TiBr4 adsorbed on a free monolayer of MoS2, coverage 0.72 per nm², intact by RPBE-D3//r2SCAN+rVV10 (remark: not checked against measurements) -> adsorption energy (negative if bound) -0.57 eV
tetragonal P42/nmc HfO2 with Mg substituting 3.12% of the cation sites and charge-compensating vacancies on 1.56% of the O sites, clamped to the polar phase's (111) plane at 0% biaxial strain, in its own lowest orientation, one quasi-random Hf31MgO63 cell by r2SCAN+rVV10 (remark: the tetragonal cell is distorted, and is tetragonal only on average) -> effective coordination number of Mg 5.0, mean bond length of Mg 2.063 Å, effective coordination number of Hf 6.6, mean bond length of Hf 2.130 Å, effective coordination number of O 3.4, mean bond length of O 2.131 Å
amorphous AlOF, reaction Al* + 3 F* + 2 Si(CH3)3(OCH3)(g) → Al vacancy + AlF(OCH3)2(g) + 2 SiF(CH3)3(g) at a top Al atom (originally bonded to 4 F and 2 O), in a rebuilt form of the surface, 1.39 nm² cell by rev-vdW-DF2//r2SCAN+rVV10 (remark: r2SCAN+rVV10 missed its lab check on which materials etch; one site of one small amorphous model) -> overall reaction energy per atom removed 4.62 eV
SiMe3Cl adsorbed on Si0.5Ge0.5(100), with OH on each dimer's Si and H on its Ge, on alternate sides of the row, coverage 0.82 per nm², intact by r2SCAN+rVV10 (remark: one random arrangement of the alloy) -> deformation energy of the surface 0.11 eV, deformation energy of the adsorbate 0.03 eV, interaction energy of the deformed adsorbate and surface -0.67 eV, nonlocal dispersion term of the adsorption energy -0.27 eV
C (Fd-3m), Si on C's site, in its lowest form at each charge by DFT-HSE06 -> change in formation energy at a hydrostatic volume change of -1.5% (charge 0) 394 meV, change in formation energy at a hydrostatic volume change of +1.5% (charge 0) -385 meV, change in formation energy at -2% biaxial strain in the (001) plane (charge 0) 927 meV, change in formation energy at +2% biaxial strain in the (001) plane (charge 0) -900 meV, change in formation energy at -1% strain under uniaxial stress along [110] (charge 0) 227 meV, change in formation energy at +1% strain under uniaxial stress along [110] (charge 0) -225 meV
neutral He atom interacting with a neutral Co atom in vacuum, lowest electronic state found, relative to the separate atoms by scalar-relativistic ωB97M-V (remark: not checked against measurements) -> interaction energy (0.25 Å apart) 759.3 eV, interaction energy (0.3 Å apart) 491.6 eV, interaction energy (0.35 Å apart) 329.5 eV, interaction energy (0.4 Å apart) 228.1 eV, interaction energy (0.45 Å apart) 162.7 eV, interaction energy (0.5 Å apart) 119.2 eV
gas-phase reaction [Lu(OtBu)3]2 → 2 Lu(OtBu)3 by ωB97M-V//PBE0-D3(BJ) (remark: not checked against measurements) -> dissociation enthalpy at 298 K 333.6 kJ/mol, Gibbs energy of reaction at 298 K and 1 bar 252 kJ/mol, Gibbs energy of reaction at 500 K and 1 bar 194 kJ/mol, Gibbs energy of reaction at 700 K and 1 bar 136 kJ/mol
clean (110) facet of W, reaction [C4H11O3P]* + Mo(PhEt)2 → [C4H11O3P]Mo(PhEt)* + PhEt (Mo(PhEt)2 = bis(ethylbenzene)molybdenum) at a full inhibitor layer of butylphosphonic acid (bound by BuPO3H2 → PC4H10O3* + ½ H2; 5.4 per nm²), 1.48 nm² cell by r2SCAN+rVV10 (remark: not checked against measurements; from a constrained structure, not a true saddle) -> transition-state energy (relative to the separated reactants) 6.28 eV, activation barrier (from the adsorbed state) 6.92 eV
AlN (wurtzite), O content 6.25% of anion sites, compensating cation vacancies 2.08% of cation sites, (0001) film at -3% biaxial strain, Al47N45O3 cell, single domain by DFT-PBEsol (remark: not checked against measurements) -> elastic constant C11 411 GPa, elastic constant C12 172 GPa, elastic constant C13 108 GPa, elastic constant C33 419 GPa, elastic constant C44 93 GPa
CHNH2* dissociation into NH2* and CH* on the Al-terminated θ-CuAl2(001) surface by rev-vdW-DF2 (remark: not checked against measurements) -> reaction energy (each species adsorbed separately) -0.83 eV
model 2 of the a-SiO2/a-InGaZnO4 interface with a nearby oxygen vacancy, 6.6 Å into the amorphous InGaZnO4 from interface 1 by HISS (remark: one site in one model; a metastable level in HSE06; the glass itself may hold the carrier; a nearby site is lower; a lower state of another sort isn't counted; a lower structure may be missing; the same calculation in HSE06 missed its lab check) -> transition level above valence band of amorphous InGaZnO4 (+2/+1) 3.19 eV
an isolated pair of neutral S and Pd atoms, lowest electronic state found, head-on collision, by centre-of-mass energy by scalar-relativistic CCSD(T) (remark: not checked against measurements) -> distance of closest approach (at 1000 eV) 0.551 Å, distance of closest approach (at 3000 eV) 0.3772 Å
Si(OH)3⁻ formation through loss of neutral OH in DEA to gaseous Si(OH)4 by PBE0-D3(BJ)//ωB97X-D3(BJ) (remark: not checked against measurements) -> thermochemical threshold energy at 0 K 4.42 eV
the second intermediate in the aqueous cleavage of the Ti-O bond of Ti(OH)3-OTi(OH)3 (a cluster model of TiO2) by H2O2 (keeping its O-O bond), 3 further explicit waters, etchant at 1 mol/L, a path on which the metal first binds the new group; at this point: with the bond whole and a new group other than water on the metal by B3LYP-D4/C-PCM -> Ti-O distance (bond to the leaving group) 1.834 Å
the gas-phase dissociative ionization e⁻ + GaH(OEt) → Ga(OEt) + H⁺ + 2 e⁻ by PBE0-D3(BJ)//ωB97X-D3(BJ) (remark: not checked against measurements) -> thermochemical threshold energy at 0 K 14.69 eV
tetragonal (P42/nmc) Hf0.5Zr0.5O2 with La on 6.25% of the cation sites, Ga on 6.25% of the cation sites and compensating vacancies on 3.12% of the O sites, stress-free, one quasi-random Hf14Zr14La2Ga2O62 cell by r2SCAN+rVV10 -> effective coordination number of Ga 4.0, mean bond length of Ga 1.880 Å, effective coordination number of O 3.1, mean bond length of O 2.125 Å
a-InGaZnO4 model prepared by cooling at 3 K/ps, Ga atom (bonded to 5 O; 3.82 Å from the defect) at interstitial H (charge +1; as a hydroxyl; nearest metals Zn at 2.3 Å, In at 2.7 Å, In at 2.7 Å, In at 2.8 Å and Zn at 3.0 Å) by HSE06 on r2SCAN geometries (remark: such values missed their lab check; a learned potential made the glass) -> quadrupole coupling C_Q of ⁷¹Ga -16.2 MHz
clean GaN(10-10), reaction In (adatom) + Ga (top layer) → In (top layer) + Ga (adatom) (incorporation of an adatom), 1.32 nm² cell by r2SCAN+rVV10 (remark: includes a rearrangement of the surface) -> mean length of the In atom's bonds to the host (as an adatom) 2.62 Å
scission of chemisorbed COOH into adsorbed CO2 and adsorbed H on CsCl-type RuSi(110) with Ru/Si termination by optB88-vdW//rev-vdW-DF2 (remark: the same calculation in rev-vdW-DF2 missed its lab check) -> activation barrier from the adsorbed reactant 1.04 eV
reactant adduct in the vapor-phase ligand-exchange step MoO2F2 + Al(CH3)3 → MoO2(CH3)F + Al(CH3)2F, singlet by PBE0-D3(BJ)//ωB97X-D3(BJ) (remark: not checked against measurements) -> enthalpy at 298 K relative to the separated reactants -54.6 kJ/mol
gas-phase reaction HfCp2Cl2 + C6H5OH → Hf(OC6H5)Cp2Cl + HCl, second reactant: a molecular model of a phenolic hydroxyl; surface modeled: an oxidised carbon mask, or a resist by transition-state theory with Eckart tunneling on r2SCAN-D4//ωB97X-D3(BJ) (remark: not checked against measurements) -> log10 of the rate constant in cm³ molecule⁻¹ s⁻¹ (100 °C, high-pressure limit) -19.6, log10 of the rate constant in cm³ molecule⁻¹ s⁻¹ (200 °C, high-pressure limit) -19.0, log10 of the rate constant in cm³ molecule⁻¹ s⁻¹ (300 °C, high-pressure limit) -18.6, log10 of the rate constant in cm³ molecule⁻¹ s⁻¹ (400 °C, high-pressure limit) -18.3
CH3CH2O adsorbed on the Ru(0001) surface with 1.9 preadsorbed EtCp ligands per nm², 1.59 nm² cell by optB88-vdW//rev-vdW-DF2 (remark: the same calculation in rev-vdW-DF2 missed its lab check on clean surfaces) -> formation energy (against CH4(g), H2O(g) and H2(g)) 0.71 eV
mono-H-terminated Si(111), one H per top-layer Si, etch step H2O2(g) → OH (on its neighbour Si) + OH (on the site's own Si), with the surface's Si-Si (the named bond) parted, which frees SiF3(OH) (the first reaction of H2O2 near the Si-Si back bond of (*Si)SiF3; once the site has reacted with 2 HF), 1.15 nm² cell by r2SCAN+rVV10 (remark: not checked against measurements) -> adsorption energy before reaction (negative if bound) -0.31 eV, reaction energy (from the separated reactants to the product) -5.67 eV
amorphous SiO2, one CO molecule, at one cell's lowest site, centred 3.26 Å from the nearest atom of the undisturbed glass, closest contact C to O 3.16 Å by rev-vdW-DF2 on r2SCAN+rVV10 geometries (remark: not checked against measurements; a learned potential made the glass) -> solution energy (from the free gas, negative if bound) -0.28 eV
Mo(110)-(2×1) with 0.5 ML of O in threefold hollow sites, N atom (bonded to O and N, and to 2 Mo of the surface) of intact adsorbed N2O, coverage 0.89 per nm² by r2SCAN ΔSCF on r2SCAN+rVV10 geometries (remark: at best metastable, as a reacted form is lower) -> core-level N 1s binding energy (from the Fermi level, calibrated to one measured line) 400.51 eV
reactant complex of the gas-phase abstraction Ti(N(CH3)2)4 + OH → Ti(CH3NCH2)(N(CH3)2)3 + H2O, doublet by ωB97X-D3(BJ) -> entropy at 298 K and 1 bar relative to the separated reactants -141.8 J/(mol K), Ti-O distance (additional bond between the two reactants) 1.87 Å, Ti-O Mayer bond order (additional bond between the two reactants) 1.10, total Hirshfeld charge on the first reactant's atoms 0.23 e, net spin population on the first reactant's atoms 1.00
tetragonal BaNi2As2, r2SCAN structure by LAK -> mean Fermi velocity 4.97 ×10⁵ m/s
3-layer stack of H-MoTe2 in AbA BcB CaC stacking, sites lettered from the bottom, anions in capitals, doped by two symmetric gates, carriers at 300 K, atoms held fixed, steps are vacuum above minus below, each extrapolated to the plane midway between the outermost atoms by rev-vdW-DF2 (remark: the same calculation in r2SCAN+rVV10 missed its lab check) -> electrostatic potential step with 3×10¹³ holes per cm² -30.2 mV, electrostatic potential step with 1×10¹³ holes per cm² -73.2 mV, electrostatic potential step with 0.3×10¹³ holes per cm² -102.1 mV, electrostatic potential step with no carriers -117.1 mV, electrostatic potential step with 0.3×10¹³ electrons per cm² -107.6 mV, electrostatic potential step with 1×10¹³ electrons per cm² -87.7 mV
a-In–Ga–Zn–O with cation ratio In:Ga:Zn = 2:1:1, O atom (bonded to 3 In; 2.82 Å from the defect) at an O vacancy holding one H (charge -1; as H on metal; the missing O was bonded to 3 In and 1 Zn; nearest metals In at 2.0 Å, In at 2.1 Å, Zn at 2.3 Å, In at 2.5 Å and Zn at 3.3 Å) by DFT-r2SCAN (remark: not checked against measurements; a learned potential made the glass; it may ionize in a larger cell; metals trap two of the electrons, and in HSE06 such forms are almost never as stable as charge +1; includes a lasting rearrangement of the glass; without the cell's charged background, about 0.2 eV higher per unit of positive charge; with the core hole its sign may differ) -> initial-state O 1s binding-energy shift (relative to its element's mean in the defect-free film) -0.50 eV, initial-state O 1s binding-energy shift (relative to the same atom without the defect) 0.08 eV
wet-chemical oxidation of the germanium–silicon bond in GeH(GeH3)(SiH3)–SiH3 (SiGe cluster model) by aqueous peracetic acid, 3 further explicit waters, etchant at 1 mol/L, one-step oxidation by ωB97M-V/SMD//B3LYP-D4 (remark: this method missed its lab check; the change with temperature is unreliable; ωB97M-V's barriers for Ge and SiGe are far above those from measured etch rates) -> Gibbs energy barrier at 80 °C (largest rise from the reactants or any minimum reached first) 120.7 kJ/mol, log10 of the Eyring rate per bond in s⁻¹ (80 °C, 1 mol/L of etchant) -5.0
amorphous Ga2O3, O atom (bonded to 3 Ga; 3.12 Å from the defect) at an O vacancy holding one H (charge -1; as H on metal; the missing O was bonded to 3 Ga; nearest metals Ga at 1.3 Å, Ga at 1.6 Å, Ga at 2.6 Å, Ga at 3.5 Å and Ga at 3.5 Å) by DFT-r2SCAN (remark: not checked against measurements; a learned potential made the glass; metals trap two of the electrons, and in HSE06 such forms are almost never as stable as charge +1; without the cell's charged background, about 0.2 eV higher per unit of positive charge; with the core hole its sign may differ) -> initial-state O 1s binding-energy shift (relative to its element's mean in the defect-free film) 0.09 eV, initial-state O 1s binding-energy shift (relative to the same atom without the defect) -0.25 eV
α-aluminium trifluoride (#167), Cr incorporated on the Al sublattice, with the pure elements as reservoirs by DFT-HSE06 (remark: a hybrid suits this metal reservoir poorly; not checked against measurements) -> formation energy with Fermi level in mid gap 2.83 eV, most stable charge with Fermi level in mid gap 0.00 e, formation energy with Fermi level at valence band top (charge +1) 0.65 eV, formation energy with Fermi level at valence band top (charge 0) 2.83 eV, formation energy with Fermi level at valence band top (charge -1) 10.74 eV